Calculated properties

regular Al-O bond near the a-Al₂O₃/a-In₃GaZn₂O₈ interface, 2.8 Å into the amorphous Al2O3 from interface 2, total charge 0, reaction: Al-O + H2 → Al-H + H-O | HISS (remark: one path at one site in one model; not checked against measurements) | ETS − EIS: 0.58 eV
V_O defect in the interface region of a-Al₂O₃ on a-SiO₂, 0.6 Å into the amorphous Al2O3 from interface 1, total charge 0, reaction: the O vacancy + H2 → 2 H on its cations | r2SCAN+rVV10 (remark: one path at one site in one model; not checked against measurements) | ETS − EIS: 0.67 eV | back-reaction barrier, Eb,rev: 1.81 eV | reaction energy: -1.14 eV
C dangling bond (backed by three Si, a C adatom on the hollow site) near the interface of SiO2 on the polar faces of 4H-SiC (model 4), 0.5 Å into the amorphous SiO2 from interface 1, the Si face, (0001), of 4H-SiC against SiO2, total charge 0, reaction: C• + H2 → C-H + H | LC-ωPBE (remark: one path at one site in one model; the released atom ends up bonded, not free; the same calculation in HSE06 missed its lab check) | ETS − EIS: 0.52 eV | back-reaction barrier, Eb,rev: 3.12 eV | reaction energy: -2.60 eV
Si dangling bond with one Ge, one O and one Si neighbour near the interface of HfO₂/SiO₂ on (001)-oriented Si₀.₇₅Ge₀.₂₅ strained to Si, 0.6 Å into the Si0.75Ge0.25 from interface 1, the upper (001) face of Si0.75Ge0.25 against SiO2, total charge 0, reaction: among the atoms of Si-Cl + H2O, a step that breaks Si-Cl and O-H and forms Si-O, Hf-Cl and O-H | DFT (r2SCAN) (remark: one path at one site in one model; a more direct path may be much lower; not checked against measurements) | ETS − EIS: 1.97 eV | back-reaction barrier, Eb,rev: 4.00 eV
SiO₂/Si₀.₅Ge₀.₅(001) interface with the Si₀.₅Ge₀.₅ strained to Si, Si dangling bond (backed by two Si and one Ge, a model of the Pb1 centre) near the interface, 1.0 Å into the Si0.5Ge0.5 from interface 1, total charge 0, reaction: Si• + H2 → Si-H + H | HISS (remark: one path at one site in one model; the same calculation in HSE06 missed its lab check) | ETS − EIS: 1.20 eV | back-reaction barrier, Eb,rev: 0.17 eV | reaction energy: 1.03 eV
Si₂N₂O on a Si(001) substrate, Si dangling bond (backed by three Si, a centre of the Pb family) near the interface, 0.8 Å into the Si from interface 1, total charge +1, reaction: Si-H + H on an anion → bare Si + H2 | hybrid DFT (HSE06) (remark: one path at one site in one model; the H2 is bound to the site; this method missed its lab check) | ETS − EIS: 0.56 eV | back-reaction barrier, Eb,rev: 0.40 eV | reaction energy: 0.16 eV
a Ga dangling bond (backed by three N) near the interface of Al2O3 on Al0.25Ga0.75N(0001), 0.9 Å into the Al0.25Ga0.75N from interface 1, the Ga face, (0001), of Al0.25Ga0.75N against Al2O3, total charge +1, reaction: Ga-H + H on an anion → bare Ga + H2 | DFT (r2SCAN) (remark: one path at one site in one model; not checked against measurements) | ETS − EIS: 0.07 eV | back-reaction barrier, Eb,rev: 0.20 eV | reaction energy: -0.13 eV
regular In-O bond near the a-SiO₂/a-InGaZnO₄ interface, 1.8 Å into the amorphous InGaZnO4 from interface 1, total charge 0, reaction: In-O + H2 → In-H + H-O | hybrid DFT (HSE06) (remark: one path at one site in one model; not checked against measurements) | ETS − EIS: 0.27 eV | back-reaction barrier, Eb,rev: 0.14 eV | reaction energy: 0.13 eV
regular Zn-O bond near the a-HfO₂/a-InGaZn₄O₇ interface, 1.9 Å into the amorphous InGaZn4O7 from interface 2, total charge 0, reaction: Zn-O + H2 → Zn-H + H-O | HISS (remark: one path at one site in one model; may include a change elsewhere in the stack; not checked against measurements) | ETS − EIS: 0.75 eV | back-reaction barrier, Eb,rev: 0.20 eV | reaction energy: 0.55 eV
V_O defect in the interface region of a-Al₂O₃ on a-InGaZn₄O₇, 6.7 Å into the amorphous InGaZn4O7 from interface 2, total charge +1, reaction: H in the O vacancy → the vacancy + H on a nearby anion | DFT (r2SCAN) (remark: one path at one site in one model; not checked against measurements) | ETS − EIS: 1.34 eV
a regular O atom near the interface of amorphous HfO2 on amorphous In3GaZn2O8, 4.0 Å into the amorphous In3GaZn2O8 from interface 1, total charge +1, reaction: O-H → H on another O, sought towards the channel's middle | HISS (remark: one path at one site in one model; not checked against measurements) | ETS − EIS: 0.28 eV
Ge dangling bond with two Ge and one O back bonds near the Ge(001)/GeO₂ interface, 0.9 Å into the Ge from interface 1, total charge 0, reaction: Ge• + H2 → Ge-H + H | hybrid DFT (HSE06) (remark: one path at one site in one model; the released atom ends up bonded, not free; not checked against measurements) | ETS − EIS: 1.33 eV
an N vacancy near the interface of Si3N4 on the polar faces of GaN, 1.5 Å into the amorphous Si3N4 from interface 1, the Ga face, (0001), of GaN against Si3N4, total charge +2, reaction: H in the N vacancy → the vacancy + H on a nearby anion | hybrid DFT (HSE06) (remark: one path at one site in one model; not checked against measurements) | ETS − EIS: 1.51 eV | back-reaction barrier, Eb,rev: 2.31 eV | reaction energy: -0.80 eV
SiO₂/Si₀.₇₅Ge₀.₂₅(001) interface with the Si₀.₇₅Ge₀.₂₅ strained to Si, Si dangling bond (backed by two Si and one Ge, a model of the Pb1 centre) near the interface, 1.0 Å into the Si0.75Ge0.25 from interface 1, total charge 0, reaction: Si• + H2O → Si-OH + H | hybrid DFT (HSE06) (remark: one path at one site in one model; the released atom ends up bonded, not free; not checked against measurements) | ETS − EIS: 2.02 eV | back-reaction barrier, Eb,rev: 1.94 eV | reaction energy: 0.08 eV
a Si dangling bond (backed by two Si and one O) near the interface of HfO2/SiO2 on Si(001), 0.6 Å into the Si from interface 1, the upper (001) face of Si against SiO2, total charge 0, reaction: Si• + H2S → Si-SH + H | hybrid DFT (HSE06) (remark: one path at one site in one model; the released atom ends up bonded, not free; more than one step, with one saddle converged; not checked against measurements) | ETS − EIS: 0.27 eV | back-reaction barrier, Eb,rev: 1.29 eV
V_O defect in the interface region of a-HfO₂ on a-InGa₃Zn₂O₈, 1.4 Å into the amorphous InGa3Zn2O8 from interface 1, total charge +1, reaction: H in the O vacancy → the vacancy + H on a nearby anion | HISS (remark: one path at one site in one model; not checked against measurements) | ETS − EIS: 1.01 eV | back-reaction barrier, Eb,rev: 1.47 eV | reaction energy: -0.46 eV
a regular Al-O bond near the interface of Al2O3 on GaN(0001), 1.6 Å into the amorphous Al2O3 from interface 1, the Ga face, (0001), of GaN against Al2O3, total charge 0, reaction: among the atoms of Al-O + HF, a step that breaks O-Al, Al-O and O-Al and forms Ga-O, O-Al, O-Al, O-Al, Al-O and Al-F | DFT (r2SCAN) (remark: one path at one site in one model; a more direct path may be much lower; not checked against measurements) | ETS − EIS: 0.97 eV | back-reaction barrier, Eb,rev: 1.18 eV
regular Zn-O bond near the a-Al₂O₃/a-InGa₃Zn₂O₈ interface, 0.5 Å into the amorphous InGa3Zn2O8 from interface 2, total charge 0, reaction: among the atoms of Zn-O + H2O, a step that breaks O-Al, Al-O and O-H and forms In-O, O-Al and O-H | RPBE (remark: one path at one site in one model; a more direct path may be much lower; not checked against measurements) | ETS − EIS: 0.59 eV | back-reaction barrier, Eb,rev: 0.40 eV
O vacancy near the monoclinic-HfO₂(001)/amorphous-SiO₂ interface, 2.5 Å into the monoclinic HfO2 from interface 1, total charge +1, reaction: H in the O vacancy → the vacancy + H on a nearby anion | DFT (r2SCAN) (remark: one path at one site in one model; not checked against measurements) | ETS − EIS: 3.11 eV | back-reaction barrier, Eb,rev: 0.80 eV | reaction energy: 2.31 eV
an O vacancy near the interface of amorphous Al2O3 on amorphous InGaZnO4, 0.7 Å into the amorphous InGaZnO4 from interface 2, total charge +1, reaction: H in the O vacancy → the vacancy + H on a nearby anion | hybrid DFT (HSE06) (remark: one path at one site in one model; may include a change elsewhere in the stack; not checked against measurements) | ETS − EIS: 1.83 eV | back-reaction barrier, Eb,rev: 0.95 eV | reaction energy: 0.88 eV
Si₄O₅N₂ on a Si(001) substrate, Si dangling bond (backed by three Si, a centre of the Pb family) near the interface, 0.9 Å into the Si from interface 1, total charge -1, reaction: Si-H + H in a bond of the channel → bare Si + H2 | HISS (remark: one path at one site in one model; the bonds that change differ from those named; the same calculation in HSE06 missed its lab check) | ETS − EIS: 0.85 eV | back-reaction barrier, Eb,rev: 0.36 eV | reaction energy: 0.49 eV
V_O defect in the interface region of a-ZrO₂ on a-Al₂O₃, 0.1 Å into the amorphous Al2O3 from interface 1, total charge 0, reaction: the O vacancy + H2 → 2 H on its cations | HISS (remark: one path at one site in one model; the start was held apart, and is no minimum; the H2 is bound to the site; a doubtful saddle; no saddle lies above both ends; not checked against measurements) | ETS − EIS: 0.00 eV
an N dangling bond (backed by two Si) near the interface of Si3N4 on Si(001), 1.6 Å into the amorphous Si3N4 from interface 2, total charge 0, reaction: N-H → bare N + H in a nearby bond | hybrid DFT (HSE06) (remark: one path at one site in one model; not checked against measurements) | ETS − EIS: 3.16 eV
a Ge dangling bond (backed by three Ge) near the interface of HfO2 on Ge(001), 0.7 Å into the Ge from interface 2, the lower (001) face of Ge against HfO2, total charge 0, reaction: Ge• + H2 → Ge-H + H | LC-ωPBE (remark: one path at one site in one model; the released atom ends up bonded, not free; an end point may not be fully relaxed; may include a change elsewhere in the stack; more than one step, with one saddle converged; the path dips below its start; not checked against measurements) | ETS − EIS: 0.74 eV
O_3≡Si• defect near the SiO₂/Si(001) interface (model 3), 3.6 Å into the amorphous SiO2 from interface 2, total charge 0, reaction: Si• + HCl → Si-Cl + H | RPBE (remark: one path at one site in one model; the released atom ends up bonded, not free; not checked against measurements) | ETS − EIS: 0.44 eV
As_2O≡Ga• centre near the interface of Al₂O₃ on Ga-terminated GaAs(001), 0.8 Å into the GaAs from interface 1, the upper cation-terminated (001) face of GaAs against Al2O3, total charge 0, reaction: Ga-H → H in one of that atom's back bonds | HISS (remark: one path at one site in one model; not checked against measurements) | ETS − EIS: 2.10 eV | back-reaction barrier, Eb,rev: 0.38 eV | reaction energy: 1.71 eV
regular As-As bond near the Al₂O₃/As-terminated In₀.₅Ga₀.₅As(001) interface, 1.2 Å into the In0.5Ga0.5As from interface 2, the lower As-terminated (001) face of In0.5Ga0.5As against Al2O3, total charge +1, reaction: among the atoms of As-H-As, a step that breaks As-As and As-H and forms As-As and O-H | HISS (remark: one path at one site in one model; a more direct path may be much lower; more than one step, with one saddle converged; not checked against measurements) | ETS − EIS: 2.02 eV | back-reaction barrier, Eb,rev: 0.81 eV
Si dangling bond with two Si and one O back bonds near the Si(001)/HfO₂ interface, 0.6 Å into the Si from interface 2, the lower (001) face of Si against HfO2, total charge 0, reaction: Si-H + H′2 → Si-H′ + HH′ | DFT (r2SCAN) (remark: one path at one site in one model; the reactants have a lower arrangement; the same calculation in HSE06 missed its lab check) | ETS − EIS: 1.66 eV
near-interface Ge dangling bond with three Ge back-bonds at SiO₂/Ge(001), 0.7 Å into the Ge from interface 1, total charge 0, reaction: Ge• + HF → Ge-F + H | DFT (r2SCAN) (remark: one path at one site in one model; the released atom ends up bonded, not free; an end point may not be fully relaxed; not checked against measurements) | ETS − EIS: 1.76 eV | back-reaction barrier, Eb,rev: 1.19 eV | reaction energy: 0.57 eV
two-Si-backed N dangling-bond trap near Si₃N₄ on polar-face Al₀.₂₅Ga₀.₇₅N, 2.7 Å into the amorphous Si3N4 from interface 1, the metal face, (0001), of Al0.25Ga0.75N against Si3N4, total charge 0, reaction: N-H → bare N + H on a nearby anion | hybrid DFT (HSE06) (remark: one path at one site in one model; not checked against measurements) | ETS − EIS: 1.02 eV | back-reaction barrier, Eb,rev: 0.24 eV | reaction energy: 0.78 eV
O vacancy in the near-interface region of amorphous HfO₂ on a single WSe₂ layer, 2.5 Å into the amorphous HfO2 from interface 1, total charge +1, reaction: H in the O vacancy → the vacancy + H on a nearby anion | HISS (remark: one path at one site in one model; not checked against measurements) | ETS − EIS: 2.40 eV | back-reaction barrier, Eb,rev: 0.35 eV | reaction energy: 2.05 eV
an O vacancy near the interface of amorphous Al2O3 on β-Ga2O3(-201), 0.7 Å into the amorphous Al2O3 from interface 2, total charge 0, reaction: the O vacancy + H2 → 2 H on its cations | HISS (remark: one path at one site in one model; not checked against measurements) | ETS − EIS: 0.33 eV | back-reaction barrier, Eb,rev: 2.26 eV | reaction energy: -1.93 eV